Computed values

orthorhombic KNiNpS3 in Cmcm, orthorhombic; r2SCAN meta-GGA; ΔE to next VB (same spin) 0.05 eV
monoclinic C5H9BCl3CuNO3 in Cc, monoclinic; r2SCAN+rVV10; ΔE to next VB (same spin) 0.00 eV